DFT results

Within DFT (r2SCAN), Rb3FrTeSe (I2_12_12_1, No. 24) is found to have an average bond length from Se to its 8 closest atoms of 3.596 angstrom.

Within hybrid DFT (HSE06), Cs2Rb6TeSe3 (Fmm2) is found to have an average bond length from Se to its 8 closest atoms of 3.563 angstrom.